We ran PBE0-D3(BJ)/SMD//B3LYP-D4 on Al-O cleavage by aqueous acetic acid in an Al(OH)<sub>2</sub>(H<sub>2</sub>O)-OAl(OH)<sub>2</sub>(H<sub>2</sub>O) cluster representing Al<sub>2</sub>O<sub>3</sub> (3 additional explicit water molecules, 1 M etchant, pathway in which the metal first binds the incoming group) (remark: this method missed its lab check; the metal has fewer neighbors than in many solids, so may react far more easily than its film; the metal may hold too few waters; ωB97M-V's barriers on metals are below measured ones; forms with a further bridge, which can be much lower, were left out) and found that its decadic logarithm of the Eyring–Polanyi rate per bond in s⁻¹ at 25 °C with etchant at 1 mol dm⁻³ is 3.6. When the aqueous cleavage of the Si-O bond of Si(CH3)2(OH)-OSiH3 (a cluster model of a low-k organosilicate) by two HF (3 further explicit waters, etchant at 1 mol/L, its parts already together, associative path) is calculated with PBE0-D3(BJ)/SMD//B3LYP-D4 (remark: this method missed its lab check; the change with temperature is unreliable), the log10(k<sub>Eyring</sub>/s⁻¹) per bond at 80 °C with 1 mol/L pre-associated etchant is -0.6.